First-principles data

compound  symmetry  system  theory  result
BaMg2PbSn  P4/nmm  wavelength: 633, thickness: 10  r2SCAN+rVV10, from the optical spectrum  intraband plasma frequency 4.37 eV
LiSrPt  Pnma  -  r2SCAN  enthalpy of formation -0.65 eV/atom
Ge2TeI2  R-3m  -  rev-vdW-DF2  ρ 5.43 g cm⁻³; energy above the lowest-energy combination of other phases 23 meV/atom
CsMgP  P4/nmm  -  r2SCAN+rVV10  volume per atom 28.4 Å³ per atom
KZr2Te3  P-6m2  -  r2SCAN+rVV10  ρ 5.87 g cm⁻³; energy above the lowest-energy combination of other phases 65 meV/atom; cohesive energy 4.47 eV/atom; DOS at E_F 0.49 per eV per atom
Na2TaAsO6  Fm-3m  -  r2SCAN  magnetization M 0.00 μB/atom
NaLaCu2Sb2  P-6m2  -  isotropic Eliashberg theory in r2SCAN  r2SCAN superconducting transition temperature from isotropic Eliashberg theory 0.0 K
Tc2H  P-31m  -  LDA  computed band-gap energy 0.00 eV